First-principles data

crystal  space group  system  theory  remark  result
Lu2PtAl  Amm2, no. 38  -  DFT (PBEsol)  -  Poisson's ratio (Hill average) 0.379; longitudinal speed of sound in a polycrystal 3.312 km/s; transverse speed of sound in a polycrystal 1.463 km/s; elastic Debye temperature 176.7 K
monoclinic AlNbO4  -  -  r2SCAN meta-GGA  -  calculated smallest direct gap 4.271 eV
YAl2S3  P-3m1, no. 164  -  HSE06 hybrid DFT  -  elastic constant C33 144.2 GPa; elastic constant C44 64.31 GPa; Poisson's ratio (Hill average) 0.223; longitudinal speed of sound in a polycrystal 6.618 km/s; transverse speed of sound in a polycrystal 3.953 km/s; elastic Debye temperature 500.0 K
HP-Bi2O3  -  biaxial ε∥ = -1.6%, (10-10) plane  r2SCAN meta-GGA  without LO-TO splitting  highest zone-center phonon frequency 566 cm-1
LiHgN  R3m, no. 160  -  DFT-LDA  -  formation energy -0.52 eV/atom
MgPt6Cu  Fm-3m, no. 225  -  SG4  -  longitudinal speed of sound in a polycrystal 4.481 km/s; transverse speed of sound in a polycrystal 2.256 km/s; elastic Debye temperature 308.6 K
MgZr3Au2NiAl2  Amm2  -  HSE06 hybrid DFT  -  volume 18.1 Å³/atom
Sc2Co3Ga  R-3m  +1% uniaxial strain along [1-100], other dimensions held  DFT-LDA  -  density of states within about 0.2 eV of the Fermi level 1.123 states/eV per atom; energy relative to the unstrained cell 1.080 meV/atom; uniaxial stress, positive in tension 2.675 GPa
CdZn3GeO6  R3m, no. 160  -  PBEsol0+SOC  -  calculated smallest direct gap 2.103 eV
TiTaV2Ge2  P4mm  -  r2SCAN meta-GGA  -  density of states within about 0.2 eV of the Fermi level 0.390 states/eV per atom; Drude plasma energy (mean over directions) 3.523 eV; Drude plasma energy (in the basal plane) 3.919 eV; Drude plasma energy (along c) 2.555 eV; resistivity times mean free path, ρλ (mean over directions) 17.70 10⁻¹⁶ Ω m²; resistivity times mean free path, ρλ (in the basal plane) 14.89 10⁻¹⁶ Ω m²
MgSiPAs  I212121  -  MACE-MPA-0+D3(BJ) (machine-learned potential)  -  lowest optical phonon at the zone centre (negative if imaginary) 97.07 cm⁻¹
Ba3In2As3P  C2, no. 5  -  r2SCAN meta-GGA  doubtful  static dielectric constant 19.0
ScPdCuNi3  R3m, no. 160  -  PET-OMat-S (machine-learned potential)  -  transverse speed of sound in a polycrystal 2.932 km/s; elastic Debye temperature 413.5 K
InB3As2Sb2  P-4m2, no. 115  constrained to the InB3P2Sb2 lattice  DFT (PBEsol)  without LO-TO splitting  highest zone-center phonon frequency 653 cm-1
zinc-blende GaN  -  -  DFT (PBEsol)  -  highest zone-centre vibration of the computed cell 668.9 cm⁻¹
MoTiSiGe3  C2  -2.25% biaxial strain in the (010) plane, other dimensions held  r2SCAN meta-GGA  -  mean distance to the nearest neighbour 2.505 Å; shortest distance from Si to its first shell of neighbours 2.476 Å; longest distance from Si to its first shell of neighbours 3.296 Å